DFT-r2SCAN gives Rb$_{3}$GdMgHfO$_{6}$ in No. 5 an atomic volume of 15.6 Å³ per atom. DFT-r2SCAN predicts that NaCuNb$_{2}$S$_{4}$ in No. 156 has an atomic volume of 17.2 Å³ per atom. DFT-r2SCAN gives Ni$_{3}$Al$_{2}$Te in No. 166 an atomic volume of 13.9 Å³ per atom. r²SCAN+U gives Co8(IO3)(SO4)7F in Cm an atomic volume of 11.7 Å³ per atom. DFT-r2SCAN predicts that Nb$_{11}$MnSi$_{24}$ in No. 21 has an atomic volume of 14.4 Å³ per atom. DFT-r2SCAN predicts that Co$_{4}$GeP$_{3}$ in No. 11 has an atomic volume of 11.6 Å³ per atom. r²SCANh gives NaLiSr8Si2S8 in C2 an atomic volume of 26.6 Å³ per atom. HSE06+D3 gives ScSbS3 in Pnma an atomic volume of 21.7 Å³ per atom.